Calculated properties

[DFT-PBEsol] α-cristobalite SiO₂(101) surface with 4.9 single silanol groups per nm², band of the bend of CH bonded to two C and Hf (mixed with the rock of CH3 bonded to N; the 2nd highest in wavenumber of 5 such; 2 modes per cell) at the reacting site before the step O-Hf(C5H5)(NMe2)2* → O-HfH(C5H5)(NMe2)* + MeN=CH2 (earlier: HfCp(NMe2)3 binds at O-H and loses NMe2 as HNMe2), cell area 1.6 nm² (remark: such values missed their lab check in r2SCAN+rVV10): intensity-weighted mean harmonic frequency = 1056 1/cm
[r²SCAN+rVV10] clean Si(111)-2×2 with adatoms, band of the umbrella of SiH3 bonded to Si (one mode per cell) at the reacting site after the step SiH4(g) → SiH3* + H* (at an adatom and the nearest rest atom (bare Si and bare Si)), cell area 1.5 nm² (remark: the product may have lower forms): harmonic frequency = 857 1/cm, vibrational wavenumber in the harmonic approximation with hydrogen exchanged for deuterium = 637 1/cm